Q: What does r2SCAN+rVV10 + transition-state theory with a kT/h prefactor give for a Si dangling bond (backed by three Si, a centre of the Pb family) near the interface of interface between SiO₂ and Si(001) in model 2 (1.2 Å into the Si from interface 2, total charge 0, reaction: Si-H + NH3 → Si-NH2 + H2) (remark: one path at one site in one model; the bonds that change differ from those named; not checked against measurements)?
A: The log10 of the zero-point-corrected forward rate per second (at 125 °C) is -9.7 and the log10 of the zero-point-corrected forward rate per second (at 400 °C) is -0.2.